First-principles data

Crystal  Functional  Remark  Result
vanadium aluminum carbide (0001)/strontium oxide (100)  r²SCAN+rVV10  this method failed a lab check: work of separation  work per unit area to separate the interface into two free surfaces 0.844 J/m^2
P42/mnm ZnF2(110) on P-3m1 HfS2(0001), fit 2  r²SCAN+rVV10  -  work per unit area to separate the interface into two free surfaces 0.255 J/m^2; shortest distance across the interface 2.94 Å; dipole potential step across the interface 0.219 eV
ErNiSb(110)/tin dioxide (110)  r²SCAN+rVV10  -  work per unit area to separate the interface into two free surfaces 1.86 J/m^2; shortest distance across the interface 2.12 Å; dipole potential step across the interface -1.85 eV
LuRh₂(110)/magnesium oxide (100)  r²SCAN+rVV10  this method failed a lab check: work of separation  work per unit area to separate the interface into two free surfaces 1.33 J/m^2
AlGaN₂(100) [wurtzite (11-20)]/trigonal praseodymium(III) oxide (01-11)  r²SCAN+rVV10  -  work per unit area to separate the interface into two free surfaces 2.27 J/m^2; shortest distance across the interface 1.82 Å; dipole potential step across the interface 1.43 eV
indium(101)/strontium disulfide (112)  r²SCAN+rVV10  this method failed a lab check: work of separation  work per unit area to separate the interface into two free surfaces 0.657 J/m^2
Pm-3m PrB6(111) on P-3m1 La2O3(0001)  r²SCAN+rVV10  this method failed a lab check: work of separation  work per unit area to separate the interface into two free surfaces 0.969 J/m^2
Pm-3m Ti3AlN(100) on Fm-3m MgO(100)  r²SCAN+rVV10  this method failed a lab check: work of separation  work per unit area to separate the interface into two free surfaces 2.36 J/m^2
hexagonal gallium nitride (11-20)/zinc thiogallate (100)  r²SCAN+rVV10  -  work per unit area to separate the interface into two free surfaces 0.420 J/m^2; shortest distance across the interface 2.43 Å; dipole potential step across the interface 0.801 eV
calcium sulfate (100)/scandium vanadate (100)  r²SCAN+rVV10  -  work per unit area to separate the interface into two free surfaces 1.17 J/m^2; shortest distance across the interface 2.29 Å; dipole potential step across the interface -0.341 eV
tantalum(110)/alumina(0001) (corundum type) interface  r²SCAN+rVV10  this method failed a lab check: a work of adhesion's change between two substrates  reversible work per unit area to separate the interface into two free surfaces 1.73 J/m^2; min(W_sep, 2γ_metal) 1.73 J/m^2; Young contact angle θ_Y 113 deg
calcium fluoride (110)/zinc telluride (110)  r²SCAN+rVV10  -  work per unit area to separate the interface into two free surfaces 0.284 J/m^2; shortest distance across the interface 1.98 Å; dipole potential step across the interface -1.01 eV
ScPd₃(100)/calcium zirconate (010)  r²SCAN+rVV10  this method failed a lab check: work of separation  work per unit area to separate the interface into two free surfaces 2.24 J/m^2
niobium(110)/Ti-terminated 312 MAX-type titanium aluminum carbide 312 (0001) interface  r²SCAN+rVV10  -  reversible work per unit area to separate the interface into two free surfaces 4.39 J/m^2; min(W_sep, 2γ_metal) 4.39 J/m^2; Young contact angle θ_Y 39.5 deg; interfacial distance 2.55 Å
platinum(100)/Ir₂Si(100)  r²SCAN+rVV10  -  work per unit area to separate the interface into two free surfaces 4.76 J/m^2; shortest distance across the interface 2.44 Å; work function of Pt minus that of Ir₂Si 1.24 eV
hexagonal gallium nitride (11-20)/cadmium diphosphide (100)  r²SCAN+rVV10  -  work per unit area to separate the interface into two free surfaces 0.982 J/m^2; shortest distance across the interface 2.35 Å; dipole potential step across the interface 0.501 eV
mercuric iodide (001)/cesium lead fluoride (100)  r²SCAN+rVV10  -  work per unit area to separate the interface into two free surfaces 0.157 J/m^2; shortest distance across the interface 3.33 Å; dipole potential step across the interface 0.348 eV
zirconium silicate (100)/hafnium germanate (112)  r²SCAN+rVV10  -  work per unit area to separate the interface into two free surfaces 2.40 J/m^2; shortest distance across the interface 1.78 Å; dipole potential step across the interface -0.268 eV
YCu₅(0001)/hexagonal boron nitride (0001)  r²SCAN+rVV10  this method failed a lab check: work of separation  work per unit area to separate the interface into two free surfaces 0.492 J/m^2
LiTa₃O₈(110)/cubic cadmium sulfide (110)  r²SCAN+rVV10  -  work per unit area to separate the interface into two free surfaces 0.469 J/m^2; shortest distance across the interface 2.29 Å; dipole potential step across the interface -1.28 eV
strontium titanate (110)/magnesium bismuthate (110)  r²SCAN+rVV10  -  work per unit area to separate the interface into two free surfaces 1.56 J/m^2; shortest distance across the interface 1.90 Å; dipole potential step across the interface -1.47 eV
zirconium diboride (0001)/monoclinic zirconia(110), fit 2  r²SCAN+rVV10  this method failed a lab check: work of separation  work per unit area to separate the interface into two free surfaces 2.15 J/m^2
lead chlorofluoride (001)/Ba₅Nb₄O₁₅(0001)  r²SCAN+rVV10  -  work per unit area to separate the interface into two free surfaces 0.289 J/m^2; shortest distance across the interface 3.23 Å; dipole potential step across the interface 0.355 eV
CaAg(001)/sodium fluoride (100)  r²SCAN+rVV10  this method failed a lab check: work of separation  work per unit area to separate the interface into two free surfaces 0.440 J/m^2
gold(100)/zinc thiogallate (100), fit 2  r²SCAN+rVV10  this method failed a lab check: work of separation  work per unit area to separate the interface into two free surfaces 0.911 J/m^2
Fm-3m LiCl(100) on P21/m HfSe3(001)  r²SCAN+rVV10  -  work per unit area to separate the interface into two free surfaces 0.274 J/m^2; shortest distance across the interface 3.19 Å; dipole potential step across the interface 0.221 eV
ScPdSb(110)/lanthanum scandate (100)  r²SCAN+rVV10  -  work per unit area to separate the interface into two free surfaces 1.32 J/m^2; shortest distance across the interface 1.93 Å; dipole potential step across the interface 0.990 eV
P42/mnm GeO2(100) on P63/m Si3N4(11-20)  r²SCAN+rVV10  -  work per unit area to separate the interface into two free surfaces 1.91 J/m^2; shortest distance across the interface 1.61 Å; dipole potential step across the interface -0.585 eV
magnesium chloride (0001)/beryllium selenide (110)  r²SCAN+rVV10  -  work per unit area to separate the interface into two free surfaces 0.157 J/m^2; shortest distance across the interface 3.50 Å; dipole potential step across the interface -0.0285 eV
sodium sulfide (111)/manganese titanate (0001)  r²SCAN+rVV10  -  work per unit area to separate the interface into two free surfaces 1.02 J/m^2; shortest distance across the interface 2.19 Å; dipole potential step across the interface -1.40 eV
t-ZrO₂(101)/AlInN₂(010) [wurtzite (10-10)]  r²SCAN+rVV10  -  work per unit area to separate the interface into two free surfaces 1.48 J/m^2; shortest distance across the interface 2.13 Å; dipole potential step across the interface 0.692 eV
gold(100)/cubic copper(I) iodide (100), fit 2  r²SCAN+rVV10  this method failed a lab check: work of separation  work per unit area to separate the interface into two free surfaces 0.982 J/m^2